Calculated properties

bare p(2×2) buckled-dimer (100) surface of germanium modified by adding 1.6 bromine atoms per square nanometer, recoil ejection of GeBr from the surface, kick along the outward normal to the group GeBr as a whole, which has 3 Ge-Ge bonds to the surface and whose Ge lies 2.18 Å below the highest atom, 1.28 nm² cell at 0 K, one trajectory after a recoil of 6.775 eV
functional: r2SCAN molecular dynamics
greatest force pulling the GeBr back: 3.28 eV/Å
rise of the GeBr at the greatest force: 0.920 Å
angle of its flight from the normal (as the GeBr comes clear): 37 degrees
kinetic energy of its lateral motion (as the GeBr comes clear): 0.15 eV
kinetic energy of its rotation and vibration (as the GeBr comes clear): 0.27 eV
kinetic energy of the slab (as the GeBr comes clear): 0.72 eV